At the rev-vdW-DF2 level, solid Ni(C6H14PSe2)2 (C6H14PSe2 has SMILES CC(C)P(=[Se])([Se-])C(C)C) (molecular crystal, space group P21/c, 2 formula units per primitive cell) (remark: this method missed its lab check on differences between like compounds; probably too high, as the crystal has no thermal expansion or disorder; a very soft mode may overstate the entropy and pressure) shows a ΔS$_{subl}$ (T = 298 K, P = 1 bar) of 271 J/(mol K).
At the HISS level, an N DB with two Si back bonds near the Si$_{3}$N$_{4}$/(001) Si interface (1.6 Å into the amorphous Si3N4 from interface 1, total charge 0, reaction: N-H + H′2 → N-H′ + HH′) (remark: one path at one site in one model; an end point may not be fully relaxed; not checked against measurements) shows a reaction energy ΔE$_{r}$ (E$_{FS}$ − E$_{IS}$) of 0.00 eV.
According to HSE06 (partly with r2SCAN force constants) + T-matrix and Boltzmann transport, boron at the nitrogen position in hexagonal GaN (1E20 defects/cm3 of charge +4, B shifted off its lattice site (interstitial-like, adjacent vacancy), phonon scattering by carriers not included) (remark: the same calculation in r2SCAN missed its lab check on dopants that give free carriers; the defect's scattering is probably a little low; from a small supercell, whose images affect the defect strongly; the force constants are rough) has a 300 K lattice thermal conductivity k$_{⊥c}$ of 56.5 W m⁻¹ K⁻¹ and a lattice thermal conductivity along the c axis at 300 K of 53.7 W m⁻¹ K⁻¹.
At the r2SCAN on r2SCAN+rVV10 geometries level, the reaction Ga-O + HF → Ga-F + H-O of one molecule with one Ga-O bond in amorphous-phase InGaZnO$_{4}$ (attack on Ga with 5 O ligands, at one bond of length 2 Å selected for a low TS, leaving O attached to 2 Ga and 2 In at 93°, 100° and 121° relative to the bond) (remark: the same calculation in r2SCAN+rVV10 missed its lab check on reaction energies; a learned potential made the glass; other bonds change too; the search is unsure in glasses with a metal; the molecule splits at another bond first; the attacked bond doesn't fully break) shows a reaction energy relative to the gas-phase molecule and the pristine glass (negative = exothermic) of -0.90 eV.